DFT results

Task: estimate the HSE06 on r2SCAN geometries result for an O atom (bonded to 1 In and 2 Zn at 1.92 to 2.33 Å) in melt-quenched amorphous InGaZnO4 (quench rate 3 K/ps) (undefected host, quenched structure no. 2) (remark: such values missed their lab check; a learned potential made the glass).
Answer: ¹⁷O quadrupolar coupling constant C_Q 1.53 MHz